Simulation summary

## Cs2CdNiF6 (Fm-3m), Zn substituting for Cd, 1 in 4
PBEsol+U results
remark: not the ground state
net spin moment of the cell: 8 μB
largest spin moment on one atom: 1.787 μB